When monoclinic C4H10ClNO2 (#14) is calculated with r2SCAN+rVV10, the average QTAIM charge of C is 0.59 e, the average QTAIM charge of H is 0.20 e, the average QTAIM charge of O is -1.20 e, the average QTAIM charge of N is -1.14 e and the average QTAIM charge of Cl is -0.77 e. When monoclinic Ta8Nb3 (#12) is calculated with DFT (r2SCAN), the elastic stiffness constant C46 is 1.0 GPa. When MgTi2O4 (Imma) is calculated with r2SCAN+U, the calculated direct band gap is 1.32 eV. We ran hybrid DFT (HSE06) on Mn2O3 (C2/c) and found that its calculated E_gap is 2.47 eV. In experiments on Mn2O3 (ζ, perovskite, P-1), the band gap is 0.45 eV (direct). When tetragonal Y2IrCuC (#123) is calculated with DFT (r2SCAN), the calculated E_gap with SO coupling is 0.00 eV. We ran DFT (r2SCAN) on hexagonal Sc3Ni11Ge4 (#194) and found that its resistivity × MFP, worst axis is 24.5 ×10⁻¹⁶ Ω m². We ran DFT (r2SCAN) on tetragonal Ti5Co4Cu (#123) and found that its bulk modulus is 155 GPa. We ran r2SCAN+U on monoclinic CsNpF5 (#15) and found that its formation energy relative to the convex hull is 71 meV atom⁻¹ and its mass per unit volume is 4.04 g/cm³. We ran r2SCAN+U on Mn2ZrF8 (C2/m) and found that its formation energy relative to the convex hull is 61 meV atom⁻¹ and its mass per unit volume is 4.03 g/cm³. When rhombohedral K2BaBe2H8 (#166) is calculated with DFT (r2SCAN), the absolute value of eQV_zz/h at the barium nucleus is 32.3 MHz, the highest pure quadrupole resonance frequency of barium is 16.2 MHz, the electric field gradient (EFG) Vzz at beryllium nuclei is 0.072 ×10²¹ V/m², the ηQ(Be) is 0.00, the absolute value of eQV_zz/h at the beryllium nucleus is 0.092 MHz and the highest pure quadrupole resonance frequency of beryllium is 0.046 MHz. We ran hybrid DFT (HSE06) on Ga2ZrBr4Cl2 (C2/m) and found that its calculated E_gap is 3.08 eV. When orthorhombic Ba2Au2In (#65) is calculated with DFT (r2SCAN), the volume per atom is 31.8 A^3/atom. We ran DFT (r2SCAN) on monoclinic Eu3Ga4Ge6 (#12) and found that its density of electronic states at εF is 0.21 per eV per atom. When orthorhombic ordered K0.75Na0.25Br (#65) is calculated with r2SCAN+rVV10, the heat of formation is -1.92 eV per atom. When C16H16Np (P21/c) is calculated with r2SCAN+rVV10, the distance between the nearest carbon and hydrogen atoms is 1.08 Å and the distance between the nearest neptunium and carbon atoms is 2.63 Å. When CsNaNpBr5 (C2/c) is calculated with r2SCAN+U, the magnetic moment at the Np site is 3.78 μ_B. We ran r2SCAN+rVV10 on monoclinic BaAgS5 (#15) and found that its absorption cross section per unit volume of a small sphere in water from 400 to 700 nm is 6.1 μm²/μm³ and its absorption cross section per unit volume of a small sphere in water from 700 to 1350 nm is 11 μm²/μm³. When monoclinic BaCaMnF7 (#14) is calculated with r2SCAN+U, the me*[010] is 22 m0. We ran DFT (r2SCAN) on rhombohedral YPd2CuAl4 (#166) and found that its electron occupation of the 3p subshell per aluminum atom is 2.3 and its EF-referenced center of mass of the occupied Al 3p partial DOS is -3.56 eV. We ran DFT (r2SCAN) on monoclinic BeP2 (#14) and found that its conduction-band density-of-states effective mass is 1.2 m0, its electron effective density of states (Nc) at 300 K is 3.5e+19 per cm³, its splitting between the lowest and second-lowest conduction bands is 0.19 eV, its valence-band hole effective mass is 0.46 m0, its density of states effective mass of holes is 1.2 m0 and its VB effective density of states at 300 K is 3.3e+19 per cm³. We ran DFT (r2SCAN) on orthorhombic TiCu6Be6 (#71) and found that its L* is 83, its a* coordinate in CIELAB color space is 0.00, its b* is 9 and its colour coordinate C* (CIELAB) is 9. When La2PdPt (R-3m) is calculated with DFT (r2SCAN), the bandwidth of hyperbolic dispersion is 0.00 eV and the average imaginary part of the interband relative permittivity (800–2500 nm) is 16. We ran DFT (r2SCAN) on monoclinic CrPa8S17 (#12) and found that its EF-referenced center of mass of the occupied S 3p partial DOS is -4.02 eV. When orthorhombic YbBr2 (#58) is calculated with r2SCAN+rVV10, the elastic stiffness constant C11 is 37.1 GPa, the elastic stiffness constant C12 is 26.4 GPa, the elastic stiffness constant C13 is 15.6 GPa, the elastic stiffness constant C22 is 42.9 GPa, the elastic stiffness constant C23 is 19.2 GPa and the elastic stiffness constant C33 is 43.3 GPa.